DFT results

LaMgZnTaO6 (P42/n), (111) surface by r2SCAN meta-GGA → surface energy 1.35 J/m2
Zr₃N₂F₆ (101̄1) (P6̄2m, No. 189) by r2SCAN meta-GGA (remark: perhaps lowered by a distortion) → surface energy 0.97 J/m2
manganese telluride (100) (F4̄3m, No. 216) by r2SCAN+rVV10 → surface energy 0.51 J/m2
BaSr₄Te₅ (001) (I4/mmm, No. 139) by r2SCAN+rVV10 → surface energy 0.39 J/m2
CaLaLuO2F4 (P3m1), (0001) surface by r2SCAN meta-GGA → surface energy 0.41 J/m2
Cs₂Sc₄O₇ (112̄2) (P3̄1m, No. 162) by r2SCAN+rVV10 → surface energy 0.90 J/m2
OsSi (Pm-3m), (110) surface by r2SCAN meta-GGA → surface energy 1.89 J/m2
Li₂Cu₂Al (0001) (R3̄m, No. 166) by r2SCAN meta-GGA → surface energy 0.58 J/m2
Zr₃P (130) (P4₂/n, No. 86) by r2SCAN meta-GGA → surface energy 1.94 J/m2
Sr₂PdBON (001) (P4/nmm, No. 129) by r2SCAN+rVV10 → surface energy 0.80 J/m2
ZrZn₃Al₄ (111) (P4/mmm, No. 123) by r2SCAN meta-GGA → surface energy 1.15 J/m2
Na₄HgTe₂ (101) (P4/mmm, No. 123) by r2SCAN meta-GGA → surface energy 0.20 J/m2
Na3CuAl4O8 (P1), (110) surface by r2SCAN meta-GGA (remark: may be polar) → surface energy 1.24 J/m2
Y₃BiO₇ (011) (Cmcm, No. 63) by r2SCAN meta-GGA → surface energy 0.89 J/m2
CeThO₄ (112) (I4₁/amd, No. 141) by r2SCAN meta-GGA → surface energy 0.91 J/m2
LaThB4C2 (R-3m), (11-26) surface by r2SCAN meta-GGA → surface energy 1.51 J/m2